Simulation summary

At the HSE06 + one-dimensional multiphonon theory level, Zn on Ga's site next to a vacancy of O in InGaZnO4 (P2/m) (with its cations ordered, on the O site with 2 Ga + 2 Zn neighbours at a mean 1.99 Å, net spin 1 μB at charge 0 and 0 μB at charge -1) (remark: one charge is never the lowest (negative U); such values missed their lab check badly, and real capture can be far faster) shows an electron capture cross-section σn at 300 K via direct multiphonon emission, defect charge q = 0 before capture of 2e-16 cm², an electron capture cross-section σn at 150 K via direct multiphonon emission, defect charge q = 0 before capture of 1.5e-18 cm², an electron capture cross-section σn at 450 K via direct multiphonon emission, defect charge q = 0 before capture of 1.3e-15 cm², a nonradiative electron capture coefficient at 300 K, direct multiphonon emission, for a center initially in charge state 0 of 4.8e-09 cm³/s and an activation energy of the electron capture cross-section near 300 K, charge state 0 of 0.14 eV.